amorphous In-Ga-Zn-O (In:Ga:Zn = 1:2:1), In atom (bonded to 5 O; to 6 O without the defect; 2.35 Å from the defect) at an O vacancy (charge +2; the missing O was bonded to 2 In, 1 Ga and 1 Zn; nearest metals In at 2.3 Å, In at 2.5 Å, Ga at 2.5 Å, Zn at 2.5 Å and In at 3.3 Å); DFT (r2SCAN) (remark: not checked against measurements; a learned potential made the glass; without the cell's charged background, about 0.2 eV higher per unit of positive charge; with the core hole its sign may differ); initial-state In 1s binding-energy shift (relative to its element's mean in the defect-free film) 0.43 eV; initial-state In 1s binding-energy shift (relative to the same atom without the defect) 0.74 eV
amorphous In-Zn oxide (In:Zn = 1:2), In atom (bonded to 5 O and 1 H; to 6 O without the defect; 2.13 Å from the defect) at an O vacancy holding one H (charge -1; as H on metal; the missing O was bonded to 3 In and 2 Zn; nearest metals In at 1.8 Å, Zn at 2.1 Å, In at 2.3 Å, In at 2.8 Å and Zn at 2.9 Å); DFT (r2SCAN) (remark: not checked against measurements; a learned potential made the glass; it may ionize in a larger cell; metals trap two of the electrons, and in HSE06 such forms are almost never as stable as charge +1; without the cell's charged background, about 0.2 eV higher per unit of positive charge; with the core hole its sign may differ); initial-state In 1s binding-energy shift (relative to its element's mean in the defect-free film) 0.23 eV; initial-state In 1s binding-energy shift (relative to the same atom without the defect) 0.59 eV
a-In-Ga-O (cation ratio In:Ga = 1:2), In atom (with a share of the trapped electrons; neighbours O at 2.11, 2.13, 2.16 and 2.30 Å; nearest metal In at 2.77 Å; 2.87 Å from the defect) at interstitial H (charge -1; as a hydroxyl; nearest metals Ga at 2.4 Å, Ga at 2.4 Å, Ga at 2.5 Å, Ga at 2.7 Å and In at 2.9 Å); DFT (r2SCAN) (remark: not checked against measurements; a learned potential made the glass; metals trap two of the electrons, and in HSE06 such forms are almost never as stable as charge +1; includes a lasting rearrangement of the glass; without the cell's charged background, about 0.2 eV higher per unit of positive charge; with the core hole its sign may differ); initial-state In 1s binding-energy shift (relative to its element's mean in the defect-free film) 0.21 eV; initial-state In 1s binding-energy shift (relative to the same atom without the defect) -0.01 eV
a-In-Zn-O (cation ratio In:Zn = 1:3), In atom (bonded to 6 O; 3.87 Å from the defect) at interstitial H (charge -1; as a hydroxyl; nearest metals Zn at 2.5 Å, Zn at 2.6 Å, Zn at 2.7 Å, Zn at 2.7 Å and Zn at 2.8 Å); DFT (r2SCAN) (remark: not checked against measurements; a learned potential made the glass; it may ionize in a larger cell; metals trap two of the electrons, and in HSE06 such forms are almost never as stable as charge +1; includes a lasting rearrangement of the glass; without the cell's charged background, about 0.2 eV higher per unit of positive charge; with the core hole its sign may differ); initial-state In 1s binding-energy shift (relative to its element's mean in the defect-free film) -0.66 eV; initial-state In 1s binding-energy shift (relative to the same atom without the defect) 0.04 eV